Relaxed structures from a DFT study of Mg on Al's site next to Mg on Al's site in AlN (P63mc)

They can include metastable forms and reference structures, such as a clean host or a free molecule. Learned potentials proposed many of the starting structures, and made any amorphous part.

A periodic cell (Al148Mg2N150, charge +1, net moment 3 μB), relaxed in DD-r2SCAN (23.6% exact exchange):
300
Lattice="15.468 0 0 -7.734 13.3956 0 0 0 14.8518" pbc="T T T"
Al 0.001 1.78 0
Al 1.549 4.458 0
Al 4.641 4.464 0.003
Al 7.732 4.466 0
Al 3.099 7.143 0.001
Al 6.188 7.144 0.001
Al 0.006 7.153 0.011
Al 1.548 9.829 0
Al 4.644 9.825 0.001
Al 7.733 9.825 -0.001
Al 6.188 12.502 0
N -0.002 1.782 1.892
N 3.09 1.786 1.886
N 6.185 1.79 1.888
N 9.281 1.791 1.889
N 12.375 1.785 1.889
N -1.547 4.451 1.878
N 1.545 4.456 1.887
N 4.639 4.466 1.893
N 7.734 4.467 1.891
N 10.828 4.468 1.89
N 3.097 7.143 1.889
N 6.187 7.145 1.892
N 9.277 7.147 1.889
N -3.108 7.152 1.873
N 0 7.156 1.937
N -4.649 9.829 1.884
N -1.563 9.838 1.878
N 1.55 9.834 1.895
N 4.642 9.826 1.892
N 7.731 9.825 1.89
N -6.192 12.503 1.888
N -3.104 12.511 1.879
N -0.003 12.513 1.881
N 3.099 12.51 1.885
N 6.186 12.503 1.891
Al -1.566 6.242 2.366
Al 1.548 0.891 2.472
Al 4.637 0.898 2.47
Al 7.731 0.902 2.471
Al 10.826 0.898 2.468
Al 13.921 0.89 2.472
Al 0.004 3.563 2.469
Al 3.096 3.566 2.475
Al 6.187 3.574 2.474
Al 9.278 3.574 2.473
Al 12.368 3.566 2.462
Al 1.566 6.233 2.476
Al 4.645 6.249 2.477
Al 7.732 6.252 2.471
Al 10.818 6.253 2.462
Al -3.105 8.942 2.458
Al 3.099 8.928 2.457
Al 6.188 8.931 2.472
Al 9.276 8.934 2.47
Al -0.015 8.975 2.476
Al -4.644 11.616 2.469
Al -1.557 11.63 2.461
Al 1.547 11.633 2.452
Al 4.641 11.612 2.471
Al 7.733 11.61 2.472
N -1.746 6.135 4.291
N -3.112 8.94 4.348
N -1.567 11.663 4.343
N 1.555 11.654 4.347
N 1.547 0.89 4.364
N 4.638 0.905 4.359
N 7.734 0.907 4.363
N 10.827 0.903 4.361
N 13.92 0.891 4.367
N 0.004 3.561 4.368
N 3.106 3.552 4.365
N 6.19 3.576 4.365
N 9.282 3.577 4.366
N 12.363 3.562 4.358
N 1.633 6.179 4.351
N 4.656 6.25 4.37
N 7.736 6.251 4.364
N 10.82 6.25 4.361
N 3.094 8.925 4.357
N 6.186 8.93 4.365
N 9.275 8.932 4.362
N -0.029 9.083 4.353
N -4.646 11.617 4.362
N 4.638 11.61 4.366
N 7.731 11.609 4.364
Mg 0.016 7.193 4.847
Al 1.553 9.866 4.834
Al 6.183 1.792 4.946
Al 9.278 1.792 4.947
Al 12.371 1.771 4.949
Al 4.643 4.46 4.947
Al 7.733 4.466 4.949
Al 6.193 7.146 4.95
Al -4.657 9.84 4.949
Al 4.643 9.824 4.94
Al 7.73 9.826 4.947
Al -1.592 9.893 4.936
Al -6.192 12.502 4.949
Al -3.107 12.526 4.949
Al -0.011 12.52 4.937
Al 3.101 12.519 4.94
Al 6.188 12.499 4.949
Al 0.006 1.769 4.952
Al 3.096 1.778 4.95
Al -1.55 4.368 4.977
Al 1.569 4.435 4.955
Al 10.821 4.463 4.953
Al 3.109 7.133 4.95
Al -3.173 7.201 4.982
Al 9.264 7.153 4.95
N -0.002 1.779 6.843
N 3.09 1.781 6.842
N 6.184 1.791 6.839
N 9.281 1.789 6.841
N 12.374 1.782 6.839
N -1.555 4.432 6.845
N 1.56 4.428 6.848
N 4.642 4.461 6.843
N 7.735 4.467 6.841
N 10.83 4.467 6.843
N 6.191 7.145 6.843
N 9.279 7.145 6.84
N -4.669 9.826 6.838
N 4.651 9.825 6.836
N 7.728 9.825 6.839
N -1.671 9.907 6.787
N 1.752 9.941 6.765
N -6.195 12.503 6.839
N -3.115 12.531 6.839
N -0.007 12.51 6.836
N 3.104 12.516 6.836
N 6.185 12.501 6.841
N 0.005 6.961 6.925
N -3.096 7.148 6.851
N 3.102 7.133 6.851
Mg -0.049 8.965 7.341
Al 1.547 0.888 7.428
Al 4.636 0.902 7.43
Al 7.726 0.905 7.424
Al 10.828 0.907 7.431
Al 13.922 0.887 7.429
Al 3.109 3.55 7.434
Al 0.009 3.554 7.442
Al 6.191 3.572 7.427
Al 9.277 3.574 7.428
Al 12.358 3.553 7.439
Al 4.66 6.237 7.432
Al 7.735 6.249 7.429
Al 10.813 6.251 7.437
Al 6.202 8.927 7.43
Al 9.27 8.932 7.429
Al -3.115 8.958 7.43
Al -4.647 11.615 7.423
Al -1.578 11.633 7.42
Al 4.646 11.612 7.43
Al 7.733 11.609 7.426
Al -1.617 6.184 7.474
Al 1.618 6.177 7.472
Al 3.173 8.888 7.467
Al 1.549 11.705 7.458
N 1.546 0.891 9.318
N 4.642 0.895 9.32
N 7.735 0.893 9.314
N 10.827 0.892 9.318
N 13.919 0.891 9.318
N 0 3.569 9.328
N 3.098 3.567 9.323
N 6.19 3.572 9.317
N 9.282 3.572 9.317
N 12.374 3.569 9.324
N -1.552 6.243 9.339
N 1.562 6.236 9.342
N 4.644 6.248 9.321
N 7.736 6.251 9.318
N 10.829 6.252 9.322
N -3.093 8.93 9.32
N 3.103 8.923 9.331
N 6.188 8.929 9.318
N 9.279 8.929 9.318
N -4.641 11.609 9.314
N -1.546 11.612 9.314
N 1.547 11.61 9.323
N 4.638 11.607 9.318
N 7.732 11.608 9.316
N 0.025 8.914 9.366
Al 0 1.778 9.907
Al 3.095 1.78 9.907
Al 6.187 1.787 9.903
Al 9.279 1.787 9.903
Al 12.375 1.781 9.909
Al 1.553 4.448 9.923
Al -1.547 4.452 9.925
Al 4.645 4.46 9.908
Al 7.735 4.465 9.904
Al 10.825 4.464 9.908
Al 0.01 7.136 9.919
Al 3.105 7.136 9.928
Al 6.191 7.143 9.907
Al 9.279 7.146 9.906
Al -3.099 7.151 9.917
Al -4.642 9.826 9.902
Al -1.538 9.822 9.894
Al 1.554 9.819 9.921
Al 4.65 9.826 9.916
Al 7.735 9.824 9.905
Al -6.188 12.5 9.901
Al -3.095 12.502 9.9
Al -0.008 12.505 9.908
Al 3.098 12.505 9.913
Al 6.189 12.501 9.904
N -0.001 1.783 11.794
N 3.093 1.784 11.795
N 6.188 1.787 11.791
N 9.281 1.787 11.792
N 12.374 1.784 11.795
N -1.547 4.463 11.809
N 1.549 4.461 11.806
N 4.642 4.464 11.795
N 7.734 4.466 11.793
N 10.827 4.465 11.795
N -3.092 7.143 11.804
N 0.002 7.135 11.809
N 3.095 7.143 11.809
N 6.188 7.144 11.795
N 9.28 7.144 11.794
N -4.642 9.824 11.79
N -1.544 9.823 11.791
N 1.555 9.826 11.807
N 4.643 9.823 11.8
N 7.733 9.823 11.793
N -6.189 12.502 11.79
N -3.094 12.503 11.79
N 0.002 12.504 11.794
N 3.095 12.503 11.797
N 6.186 12.501 11.793
Al 1.547 0.89 12.378
Al 4.641 0.893 12.375
Al 7.733 0.896 12.377
Al 10.826 0.895 12.379
Al 13.921 0.89 12.379
Al 0.003 3.564 12.383
Al 3.099 3.567 12.383
Al 6.189 3.571 12.379
Al 9.279 3.572 12.378
Al 12.369 3.568 12.38
Al 1.549 6.246 12.392
Al 4.646 6.248 12.384
Al -1.545 6.25 12.391
Al 7.734 6.25 12.379
Al 10.823 6.25 12.377
Al -3.094 8.936 12.373
Al 0.002 8.929 12.375
Al 3.098 8.931 12.39
Al 6.19 8.929 12.382
Al 9.28 8.931 12.376
Al -4.642 11.611 12.373
Al -1.548 11.611 12.373
Al 1.547 11.613 12.383
Al 4.642 11.61 12.382
Al 7.734 11.609 12.377
N 1.546 0.892 14.267
N 4.64 0.896 14.263
N 7.733 0.898 14.265
N 10.826 0.895 14.267
N 13.92 0.892 14.269
N 0.002 3.567 14.269
N 3.096 3.572 14.27
N 6.187 3.574 14.268
N 9.279 3.573 14.268
N 12.37 3.57 14.268
N 4.642 6.25 14.272
N -1.544 6.253 14.291
N 1.545 6.251 14.284
N 7.733 6.251 14.268
N 10.822 6.25 14.266
N -3.097 8.936 14.262
N 0 8.932 14.275
N 3.094 8.931 14.278
N 6.187 8.93 14.27
N 9.279 8.931 14.266
N -4.643 11.612 14.262
N -1.549 11.615 14.262
N 1.546 11.614 14.272
N 4.641 11.61 14.269
N 7.732 11.61 14.267
Al 3.093 1.785 14.849
Al 6.185 1.788 14.849
Al 12.373 1.783 14.849
Al -1.547 4.452 14.836
Al 10.824 4.465 14.849
Al 9.276 7.147 14.849
Al -3.106 7.153 14.832
Al -4.646 9.829 14.845
Al -1.552 9.832 14.843
Al -6.189 12.503 14.849
Al -3.098 12.507 14.843
Al -0.004 12.509 14.844
Al 3.096 12.506 14.848
Al 9.279 1.788 14.85

A periodic cell (Al148Mg2N150, net moment 2 μB), relaxed in DD-r2SCAN (23.6% exact exchange):
300
Lattice="15.468 0 0 -7.734 13.3956 0 0 0 14.8518" pbc="T T T"
Al -0.002 1.785 0.001
Al 3.092 1.786 0
Al 6.185 1.787 0.001
Al 9.279 1.786 0.003
Al 12.373 1.786 0
Al -1.548 4.463 -0.001
Al 1.545 4.463 0.001
Al 4.639 4.465 0.001
Al 7.732 4.465 0.002
Al 10.826 4.465 0.001
Al -3.096 7.144 0.001
Al -0.002 7.143 0.009
Al 3.093 7.141 0.004
Al 6.185 7.144 0.003
Al 9.279 7.144 0.001
Al -4.644 9.825 -0.001
Al -1.55 9.823 0.009
Al 1.541 9.821 0.042
Al 4.641 9.825 0.004
Al 7.732 9.824 0
Al -6.189 12.503 0.001
Al -3.098 12.503 0.001
Al -0.004 12.505 0.004
Al 3.095 12.503 0.004
Al 6.186 12.503 0.002
N -0.001 1.785 1.89
N 3.091 1.786 1.888
N 6.183 1.788 1.888
N 9.279 1.787 1.891
N 12.375 1.787 1.886
N -1.549 4.459 1.885
N 1.545 4.461 1.888
N 4.639 4.462 1.888
N 7.733 4.465 1.891
N 10.826 4.465 1.889
N -3.097 7.143 1.888
N -0.005 7.137 1.894
N 3.095 7.135 1.884
N 6.186 7.144 1.891
N 9.279 7.144 1.889
N -4.647 9.826 1.885
N -1.557 9.825 1.894
N 4.647 9.827 1.886
N 7.734 9.825 1.886
N -6.189 12.503 1.89
N -3.099 12.504 1.888
N -0.009 12.51 1.884
N 3.099 12.508 1.886
N 6.187 12.504 1.891
N 1.538 9.819 1.95
Al 1.545 0.893 2.475
Al 4.638 0.895 2.474
Al 7.729 0.898 2.479
Al 10.829 0.898 2.477
Al 13.92 0.894 2.475
Al -0.002 3.571 2.476
Al 3.093 3.571 2.474
Al 6.186 3.572 2.475
Al 9.279 3.573 2.477
Al 12.372 3.571 2.474
Al -1.555 6.242 2.476
Al 1.548 6.248 2.476
Al 4.641 6.246 2.479
Al 7.733 6.251 2.477
Al 10.824 6.25 2.477
Al -3.106 8.929 2.476
Al -0.032 8.913 2.522
Al 3.116 8.915 2.493
Al 6.191 8.931 2.477
Al 9.278 8.931 2.474
Al -4.643 11.61 2.476
Al -1.55 11.614 2.476
Al 1.544 11.638 2.493
Al 4.64 11.61 2.479
Al 7.733 11.61 2.475
N 1.546 0.893 4.365
N 4.636 0.899 4.364
N 7.72 0.921 4.368
N 10.84 0.922 4.364
N 13.923 0.895 4.367
N -0.001 3.568 4.367
N 3.096 3.567 4.364
N 6.187 3.573 4.365
N 9.279 3.577 4.366
N 12.369 3.57 4.362
N -1.575 6.216 4.358
N 1.555 6.238 4.361
N 4.657 6.226 4.368
N 7.736 6.249 4.366
N 10.821 6.248 4.366
N -3.139 8.925 4.358
N -0.131 8.856 4.402
N 3.214 8.862 4.355
N 6.217 8.928 4.364
N 9.275 8.929 4.362
N -4.645 11.612 4.367
N -1.555 11.625 4.361
N 4.644 11.613 4.37
N 7.736 11.612 4.367
N 1.547 11.75 4.355
Mg 1.548 9.825 4.812
Al 3.091 1.785 4.95
Al 9.28 1.791 4.946
Al 7.733 4.465 4.948
Al 10.826 4.465 4.948
Al -3.099 7.142 4.946
Al -0.022 7.089 4.948
Al 3.112 7.126 4.946
Al 6.19 7.143 4.946
Al 9.279 7.145 4.948
Al -1.606 9.833 4.948
Al 4.669 9.816 4.944
Al -0.007 12.53 4.946
Al 3.101 12.533 4.944
Al 0.001 1.784 4.951
Al 6.179 1.795 4.95
Al 12.38 1.794 4.95
Al -1.555 4.449 4.953
Al 1.55 4.457 4.951
Al 4.643 4.455 4.95
Al -4.659 9.825 4.953
Al 7.742 9.826 4.95
Al -6.189 12.506 4.951
Al -3.1 12.511 4.951
Al 6.19 12.505 4.95
N 0.001 1.782 6.842
N 3.091 1.785 6.841
N 6.181 1.794 6.845
N 9.28 1.792 6.843
N 12.381 1.792 6.843
N -1.56 4.436 6.844
N 1.562 4.435 6.843
N 4.644 4.457 6.845
N 7.733 4.466 6.842
N 10.825 4.465 6.842
N 0.003 6.99 6.823
N -3.096 7.144 6.844
N 3.105 7.128 6.849
N 6.191 7.142 6.843
N 9.279 7.144 6.842
N -4.673 9.828 6.844
N 4.689 9.83 6.842
N 7.741 9.828 6.843
N -1.68 9.905 6.823
N -6.191 12.507 6.842
N -3.113 12.532 6.843
N -0.009 12.522 6.849
N 3.122 12.543 6.842
N 6.194 12.507 6.843
N 1.698 9.911 7.002
Mg -0.037 8.91 7.193
Al 1.546 0.894 7.425
Al 4.633 0.906 7.427
Al 7.727 0.912 7.425
Al 10.838 0.919 7.425
Al 13.923 0.895 7.425
Al 0 3.567 7.422
Al 3.1 3.561 7.427
Al 6.189 3.574 7.428
Al 9.279 3.577 7.424
Al 12.368 3.568 7.428
Al -1.556 6.22 7.418
Al 1.555 6.217 7.419
Al 4.652 6.237 7.425
Al 7.736 6.249 7.424
Al 10.826 6.251 7.422
Al -3.126 8.94 7.418
Al 3.2 8.896 7.431
Al 6.214 8.928 7.425
Al 9.273 8.929 7.428
Al -4.645 11.614 7.422
Al -1.573 11.635 7.419
Al 4.65 11.616 7.421
Al 7.736 11.612 7.425
Al 1.57 11.72 7.431
N 1.546 0.894 9.318
N 4.639 0.901 9.32
N 7.733 0.899 9.319
N 10.827 0.9 9.319
N 13.919 0.894 9.318
N -0.001 3.571 9.318
N 3.098 3.568 9.32
N 6.189 3.574 9.32
N 9.279 3.574 9.317
N 12.367 3.569 9.321
N -1.558 6.239 9.318
N 1.556 6.238 9.32
N 4.644 6.249 9.319
N 7.734 6.25 9.317
N 10.824 6.25 9.316
N -3.111 8.928 9.318
N 3.108 8.925 9.319
N 6.192 8.928 9.319
N 9.274 8.927 9.321
N -4.643 11.611 9.318
N -1.555 11.626 9.32
N 1.548 11.626 9.319
N 4.64 11.61 9.318
N 7.733 11.609 9.318
N -0.002 8.93 9.505
Al -0.001 1.784 9.901
Al 3.091 1.786 9.905
Al 6.185 1.791 9.904
Al 9.279 1.792 9.903
Al 12.375 1.788 9.904
Al 1.552 4.45 9.902
Al -1.554 4.452 9.901
Al 4.643 4.462 9.904
Al 7.734 4.466 9.903
Al 10.824 4.466 9.902
Al -3.101 7.141 9.9
Al -0.002 7.065 9.906
Al 3.097 7.131 9.907
Al 6.191 7.142 9.903
Al 9.278 7.142 9.902
Al -4.656 9.825 9.901
Al 4.66 9.828 9.906
Al 7.735 9.825 9.904
Al -1.618 9.863 9.906
Al 1.613 9.863 9.915
Al -6.19 12.504 9.901
Al -3.105 12.516 9.902
Al -0.011 12.514 9.907
Al 3.107 12.519 9.906
Al 6.19 12.505 9.9
N -0.002 1.785 11.791
N 3.091 1.786 11.794
N 6.186 1.787 11.793
N 9.28 1.787 11.792
N 12.373 1.785 11.794
N -1.548 4.464 11.792
N 1.546 4.464 11.792
N 4.639 4.465 11.793
N 7.733 4.466 11.793
N 10.826 4.465 11.792
N -3.096 7.144 11.791
N -0.001 7.144 11.79
N 3.093 7.146 11.795
N 6.187 7.144 11.792
N 9.279 7.144 11.792
N -4.643 9.824 11.792
N -1.548 9.824 11.79
N 1.547 9.824 11.791
N 4.637 9.822 11.794
N 7.732 9.824 11.794
N -6.19 12.503 11.791
N -3.096 12.504 11.792
N 0 12.503 11.795
N 3.09 12.502 11.794
N 6.185 12.502 11.791
Al 1.544 0.893 12.378
Al 4.638 0.895 12.379
Al 7.733 0.897 12.379
Al 10.826 0.896 12.379
Al 13.92 0.893 12.378
Al -0.001 3.57 12.377
Al 3.093 3.571 12.379
Al 6.187 3.573 12.378
Al 9.279 3.573 12.379
Al 12.371 3.571 12.377
Al -1.556 6.247 12.379
Al 1.551 6.246 12.382
Al 4.643 6.25 12.379
Al 10.824 6.25 12.377
Al 7.733 6.251 12.379
Al -3.102 8.926 12.379
Al -0.001 8.931 12.386
Al 3.097 8.927 12.391
Al 6.188 8.929 12.379
Al 9.278 8.93 12.377
Al -4.644 11.611 12.377
Al -1.55 11.617 12.382
Al 1.544 11.616 12.391
Al 4.641 11.611 12.38
Al 7.732 11.611 12.378
N 1.545 0.893 14.267
N 4.639 0.893 14.266
N 7.733 0.893 14.265
N 10.825 0.893 14.266
N 13.92 0.892 14.266
N -0.001 3.571 14.265
N 3.092 3.572 14.266
N 6.186 3.573 14.266
N 9.279 3.572 14.268
N 12.372 3.572 14.265
N -1.548 6.252 14.265
N 1.543 6.251 14.266
N 4.639 6.251 14.265
N 7.732 6.251 14.268
N 10.826 6.251 14.266
N -3.094 8.931 14.265
N 0.001 8.932 14.273
N 3.085 8.934 14.279
N 6.185 8.93 14.266
N 9.279 8.93 14.265
N -4.643 11.61 14.265
N -1.55 11.608 14.266
N 1.545 11.602 14.279
N 4.639 11.61 14.265
N 7.732 11.61 14.266

A periodic cell (Al148Mg2N150, charge -1, net moment 1 μB), relaxed in DD-r2SCAN (23.6% exact exchange):
300
Lattice="15.468 0 0 -7.734 13.3956 0 0 0 14.8518" pbc="T T T"
Al -0.002 1.786 0.001
Al 3.092 1.786 0
Al 6.185 1.786 0
Al 9.278 1.786 0.003
Al 12.373 1.786 0
Al 4.638 4.465 0
Al 7.732 4.465 0.002
Al 10.826 4.466 -0.001
Al 3.092 7.142 -0.001
Al 6.185 7.144 0.003
Al 9.279 7.144 -0.001
Al 1.54 9.821 0.023
Al 4.639 9.824 0.004
Al 7.732 9.823 0
Al -6.189 12.502 0.001
Al -0.004 12.504 -0.001
Al 3.093 12.503 0.004
Al 6.185 12.502 0.004
N -0.002 1.784 1.89
N 3.09 1.785 1.888
N 6.183 1.788 1.888
N 9.278 1.786 1.893
N 12.374 1.785 1.888
N -1.551 4.456 1.881
N 1.544 4.458 1.885
N 4.639 4.462 1.888
N 7.731 4.465 1.892
N 10.824 4.464 1.889
N -3.101 7.141 1.879
N -0.006 7.13 1.873
N 3.094 7.135 1.88
N 6.185 7.143 1.893
N 9.277 7.144 1.889
N -4.651 9.826 1.881
N -1.563 9.827 1.873
N 1.537 9.819 1.926
N 4.645 9.827 1.887
N 7.732 9.825 1.888
N -6.191 12.503 1.89
N -3.102 12.505 1.885
N -0.009 12.509 1.88
N 3.098 12.507 1.887
N 6.186 12.503 1.893
Al 1.545 0.893 2.475
Al 4.637 0.892 2.475
Al 7.728 0.893 2.48
Al 10.827 0.893 2.48
Al 13.919 0.893 2.477
Al -0.003 3.572 2.475
Al 3.09 3.571 2.475
Al 6.184 3.571 2.477
Al 9.279 3.571 2.478
Al 12.372 3.57 2.474
Al -1.554 6.244 2.468
Al 1.544 6.25 2.469
Al 4.637 6.248 2.48
Al 7.731 6.251 2.478
Al 10.825 6.251 2.475
Al -3.105 8.929 2.468
Al -0.035 8.911 2.494
Al 3.105 8.918 2.492
Al 6.186 8.931 2.48
Al 9.277 8.931 2.474
Al -4.643 11.608 2.475
Al -1.55 11.609 2.469
Al 1.541 11.627 2.492
Al 4.636 11.608 2.481
Al 7.732 11.609 2.477
N -1.58 6.213 4.346
N -0.146 8.847 4.347
N -3.144 8.922 4.346
N 3.199 8.866 4.349
N 1.543 11.735 4.349
N 1.544 0.893 4.366
N 4.634 0.897 4.364
N 7.719 0.917 4.369
N 10.837 0.916 4.367
N 13.921 0.893 4.368
N -0.003 3.567 4.366
N 3.093 3.566 4.364
N 6.185 3.572 4.366
N 9.277 3.574 4.367
N 12.367 3.566 4.362
N 1.553 6.239 4.35
N 4.653 6.228 4.369
N 7.733 6.249 4.367
N 10.817 6.246 4.364
N 6.21 8.928 4.367
N 9.271 8.929 4.362
N -4.647 11.611 4.366
N -1.555 11.623 4.35
N 4.641 11.611 4.372
N 7.733 11.611 4.368
Al 9.278 1.787 4.949
Al 7.731 4.465 4.95
Al 10.826 4.464 4.949
Al -3.097 7.143 4.942
Al -0.028 7.103 4.942
Al 3.103 7.132 4.947
Al 6.185 7.143 4.949
Al 9.278 7.145 4.949
Al -1.597 9.821 4.942
Mg 1.511 9.804 4.852
Al 4.654 9.812 4.947
Al -0.007 12.519 4.947
Al 3.09 12.521 4.947
Al -0.001 1.785 4.952
Al 3.09 1.785 4.951
Al 6.178 1.791 4.952
Al 12.376 1.791 4.952
Al -1.556 4.453 4.953
Al 1.546 4.464 4.951
Al 4.64 4.456 4.952
Al -4.656 9.823 4.953
Al 7.738 9.824 4.952
Al -6.189 12.504 4.952
Al -3.096 12.504 4.951
Al 6.185 12.502 4.953
N 0 1.782 6.843
N 3.091 1.785 6.843
N 6.181 1.794 6.845
N 9.279 1.79 6.845
N 12.377 1.789 6.845
N -1.562 4.435 6.843
N 1.561 4.437 6.842
N 4.643 4.457 6.845
N 7.732 4.465 6.843
N 10.824 4.464 6.843
N 0 6.992 6.792
N -3.097 7.143 6.837
N 3.102 7.13 6.849
N 6.189 7.142 6.845
N 9.277 7.143 6.843
N -4.675 9.827 6.843
N 4.676 9.827 6.846
N 7.737 9.826 6.845
N -1.679 9.901 6.792
N -6.192 12.506 6.843
N -3.112 12.53 6.842
N -0.008 12.519 6.849
N 3.113 12.533 6.846
N 6.19 12.505 6.845
N 1.692 9.908 6.973
Al 1.546 0.894 7.426
Al 4.634 0.901 7.429
Al 7.725 0.904 7.427
Al 10.834 0.912 7.429
Al 13.922 0.894 7.426
Al 0 3.571 7.421
Al 3.096 3.564 7.429
Al 6.187 3.573 7.429
Al 9.279 3.575 7.426
Al 12.369 3.568 7.429
Al -1.544 6.229 7.413
Al 1.54 6.23 7.417
Al 4.645 6.24 7.427
Al 7.735 6.249 7.426
Al 10.83 6.254 7.422
Al -3.112 8.945 7.413
Mg -0.062 8.895 7.357
Al 6.205 8.928 7.429
Al 9.274 8.929 7.429
Al -4.643 11.611 7.421
Al -1.57 11.616 7.417
Al 4.643 11.612 7.427
Al 7.734 11.611 7.426
Al 3.179 8.898 7.455
Al 1.561 11.701 7.455
N 1.546 0.894 9.319
N 4.639 0.898 9.322
N 7.733 0.9 9.321
N 10.829 0.9 9.322
N 13.92 0.894 9.319
N 0 3.571 9.316
N 3.096 3.57 9.322
N 6.188 3.574 9.321
N 9.28 3.575 9.318
N 12.371 3.573 9.321
N -1.547 6.25 9.315
N 1.553 6.245 9.319
N 4.645 6.248 9.321
N 7.735 6.251 9.318
N 10.827 6.252 9.315
N -3.096 8.933 9.315
N 3.111 8.925 9.336
N 6.193 8.93 9.322
N 9.279 8.929 9.321
N -4.643 11.611 9.316
N -1.55 11.619 9.319
N 1.55 11.629 9.336
N 4.641 11.611 9.322
N 7.734 11.61 9.319
N 0.019 8.942 9.404
Al 0 1.788 9.9
Al 3.092 1.786 9.904
Al 6.185 1.788 9.904
Al 9.28 1.789 9.903
Al 12.376 1.79 9.904
Al -1.546 4.469 9.897
Al 1.546 4.465 9.899
Al 4.64 4.464 9.904
Al 7.734 4.466 9.903
Al 10.827 4.468 9.9
Al -3.089 7.148 9.892
Al 3.092 7.137 9.907
Al 6.189 7.143 9.903
Al 9.282 7.144 9.9
Al 0.006 7.154 9.895
Al -4.637 9.824 9.897
Al -1.536 9.825 9.895
Al 1.551 9.827 9.911
Al 4.65 9.827 9.913
Al 7.737 9.824 9.904
Al -6.187 12.503 9.9
Al -3.095 12.504 9.899
Al -0.008 12.507 9.907
Al 3.1 12.511 9.913
Al 6.189 12.504 9.902
N -0.001 1.785 11.791
N 3.092 1.786 11.794
N 6.186 1.788 11.794
N 9.28 1.788 11.794
N 12.374 1.787 11.794
N -1.548 4.463 11.79
N 1.547 4.462 11.791
N 4.64 4.465 11.794
N 7.733 4.466 11.794
N 10.826 4.466 11.792
N -3.095 7.144 11.787
N 0.001 7.136 11.797
N 3.095 7.144 11.798
N 6.188 7.144 11.794
N 9.279 7.144 11.792
N -4.644 9.825 11.79
N -1.555 9.83 11.797
N 1.562 9.834 11.806
N 4.645 9.825 11.801
N 7.734 9.825 11.794
N -6.189 12.504 11.791
N -3.097 12.506 11.791
N 0 12.505 11.798
N 3.097 12.507 11.801
N 6.188 12.504 11.793
Al 1.545 0.893 12.376
Al 4.639 0.893 12.376
Al 7.733 0.895 12.378
Al 10.827 0.897 12.38
Al 13.921 0.894 12.377
Al -0.001 3.573 12.373
Al 3.092 3.572 12.376
Al 6.186 3.573 12.378
Al 9.28 3.573 12.378
Al 12.374 3.574 12.374
Al 1.545 6.249 12.375
Al -1.547 6.252 12.37
Al 4.64 6.251 12.378
Al 7.734 6.252 12.378
Al 10.828 6.253 12.373
Al -3.094 8.932 12.37
Al 0.003 8.933 12.356
Al 3.094 8.933 12.386
Al 6.189 8.93 12.38
Al 9.281 8.931 12.374
Al -4.641 11.61 12.373
Al -1.55 11.61 12.375
Al 1.548 11.611 12.386
Al 4.642 11.611 12.382
Al 7.734 11.611 12.377
N 1.544 0.893 14.267
N 4.638 0.894 14.266
N 7.733 0.896 14.266
N 10.825 0.895 14.268
N 13.92 0.892 14.267
N -0.002 3.57 14.263
N 3.093 3.571 14.266
N 6.186 3.573 14.267
N 9.278 3.572 14.268
N 12.371 3.571 14.264
N -1.552 6.248 14.26
N 1.547 6.248 14.263
N 4.642 6.25 14.266
N 10.823 6.25 14.263
N 7.732 6.251 14.268
N -3.1 8.929 14.26
N 0 8.932 14.26
N 3.092 8.931 14.277
N 6.187 8.929 14.268
N 9.277 8.929 14.264
N -4.644 11.611 14.263
N -1.551 11.613 14.263
N 1.546 11.609 14.277
N 4.641 11.611 14.268
N 7.732 11.61 14.267
Al -1.549 4.464 14.847
Al 1.544 4.464 14.85
Al -3.096 7.144 14.845
Al -0.003 7.144 14.842
Al -4.643 9.824 14.847
Al -1.549 9.823 14.842
Al -3.096 12.502 14.85
